{"compound": "rhombohedral cobalt(III) sulfate", "space_group": "R-3c", "method": "r2SCAN+U shifted to the HSE06 gap", "refractive index in the long-wavelength limit": 1.98, "ε_inf": 3.92, "index of refraction at 589 nm": 2.40, "birefringence in the long-wavelength limit": 0.077, "birefringence at 589 nm": 0.204, "E_onset (direct absorption, α = 1/μm) [eV]": 2.19}
{"compound": "CaBi2S4", "space_group": "Pnma", "method": "r2SCAN+rVV10 shifted to the HSE06 gap", "refractive index in the long-wavelength limit": 3.02, "ε_inf": 9.09, "index of refraction at 589 nm": 3.42, "birefringence in the long-wavelength limit": 0.052, "birefringence at 589 nm": 0.020, "E_onset (direct absorption, α = 1/μm) [eV]": 2.45}
{"compound": "trigonal CsAm(SO4)2", "space_group": "P-3", "method": "r2SCAN shifted to the HSE06 gap", "refractive index in the long-wavelength limit": 1.55, "ε_inf": 2.40, "index of refraction at 589 nm": 1.56, "birefringence in the long-wavelength limit": 0.015, "birefringence at 589 nm": 0.015, "constringence": 66}
{"compound": "orthorhombic SrBiO2I", "space_group": "Cmcm", "method": "r2SCAN shifted to the HSE06 gap", "refractive index in the long-wavelength limit": 2.13, "ε_inf": 4.52, "index of refraction at 589 nm": 2.20, "birefringence in the long-wavelength limit": 0.099, "birefringence at 589 nm": 0.108, "constringence": 22}
{"compound": "trigonal Cs3KHg2F8", "space_group": "P-3m1", "method": "r2SCAN shifted to the HSE06 gap", "refractive index in the long-wavelength limit": 1.53, "ε_inf": 2.35, "index of refraction at 589 nm": 1.55, "birefringence in the long-wavelength limit": 0.056, "birefringence at 589 nm": 0.061, "constringence": 47}
{"compound": "monoclinic PSe", "space_group": "C2/m", "method": "r2SCAN+rVV10 shifted to the HSE06 gap", "refractive index in the long-wavelength limit": 2.87, "ε_inf": 8.21, "index of refraction at 589 nm": 3.26, "birefringence in the long-wavelength limit": 0.614, "birefringence at 589 nm": 0.754, "E_onset (direct absorption, α = 1/μm) [eV]": 1.90}
{"compound": "monoclinic CaCeBr6", "space_group": "C2/m", "method": "r2SCAN+rVV10 shifted to the HSE06 gap", "refractive index in the long-wavelength limit": 1.98, "ε_inf": 3.91, "index of refraction at 589 nm": 2.16, "birefringence in the long-wavelength limit": 0.050, "birefringence at 589 nm": 0.107, "E_onset (direct absorption, α = 1/μm) [eV]": 2.54}
{"compound": "monoclinic C9H11NO5", "space_group": "P21", "method": "r2SCAN+rVV10 shifted to the HSE06 gap", "refractive index in the long-wavelength limit": 1.61, "ε_inf": 2.60, "index of refraction at 589 nm": 1.63, "birefringence in the long-wavelength limit": 0.083, "birefringence at 589 nm": 0.086, "constringence": 64}
{"compound": "monoclinic HgNp2Br8", "space_group": "C2/m", "method": "r2SCAN+rVV10 shifted to the HSE06 gap", "refractive index in the long-wavelength limit": 2.56, "ε_inf": 6.53, "index of refraction at 589 nm": 2.16, "birefringence in the long-wavelength limit": 0.541, "birefringence at 589 nm": 0.425, "E_onset (direct absorption, α = 1/μm) [eV]": 0.86}
{"compound": "cubic Rb4SrCd3F12", "space_group": "Im-3m", "method": "r2SCAN shifted to the HSE06 gap", "refractive index in the long-wavelength limit": 1.47, "ε_inf": 2.18, "index of refraction at 589 nm": 1.48, "constringence": 79, "E_onset (direct absorption, α = 1/μm) [eV]": 7.26, "calculated energy difference ΔE (absorption onset minus band gap) [eV]": 1.49}
{"compound": "NaAgS5", "space_group": "P2/c", "method": "r2SCAN+rVV10 shifted to the HSE06 gap", "refractive index in the long-wavelength limit": 2.25, "ε_inf": 5.08, "index of refraction at 589 nm": 2.41, "birefringence in the long-wavelength limit": 0.355, "birefringence at 589 nm": 0.456, "E_onset (direct absorption, α = 1/μm) [eV]": 2.38}
{"compound": "monoclinic K3NaCr2O8", "space_group": "C2/c", "method": "r2SCAN shifted to the HSE06 gap", "refractive index in the long-wavelength limit": 1.85, "ε_inf": 3.41, "index of refraction at 589 nm": 1.90, "birefringence in the long-wavelength limit": 0.034, "birefringence at 589 nm": 0.038, "constringence": 20, "observed": "K3NaCr2O8 (hexagonal, P-3m1): refractive index 1.7361 (at 589 nm, along c)"}
{"compound": "RaPdCl5", "space_group": "Immm", "method": "r2SCAN+rVV10 shifted to the HSE06 gap", "refractive index in the long-wavelength limit": 3.41, "ε_inf": 11.6, "birefringence in the long-wavelength limit": 3.073, "birefringence at 589 nm": 1.676, "E_onset (direct absorption, α = 1/μm) [eV]": 1.59, "calculated energy difference ΔE (absorption onset minus band gap) [eV]": 0.17}
{"compound": "tetragonal CsLi2BaCl5", "space_group": "P4/mmm", "method": "r2SCAN+rVV10 shifted to the HSE06 gap", "refractive index in the long-wavelength limit": 1.68, "ε_inf": 2.82, "index of refraction at 589 nm": 1.70, "birefringence in the long-wavelength limit": 0.004, "birefringence at 589 nm": 0.004, "constringence": 51}
{"compound": "tetragonal MgHgCd2Se4", "space_group": "I-42m", "method": "r2SCAN+rVV10 shifted to the HSE06 gap", "refractive index in the long-wavelength limit": 2.50, "ε_inf": 6.25, "index of refraction at 589 nm": 2.75, "birefringence in the long-wavelength limit": 0.008, "birefringence at 589 nm": 0.011, "E_onset (direct absorption, α = 1/μm) [eV]": 1.63}
{"compound": "tetragonal molybdenum tetrafluoride", "space_group": "P42/mnm", "method": "r2SCAN+U+rVV10 shifted to the HSE06 gap", "refractive index in the long-wavelength limit": 1.68, "ε_inf": 2.83, "index of refraction at 589 nm": 1.71, "birefringence in the long-wavelength limit": 0.089, "birefringence at 589 nm": 0.088, "E_onset (direct absorption, α = 1/μm) [eV]": 4.54}